At the DFT-HSE06 level, NaNO₃ in R32 shows a computed Eg (direct) of 5.55 eV. According to DFT-r2SCAN, dolomite-type BaSn(BO₃)₂ has a computed Eg (direct) of 4.83 eV.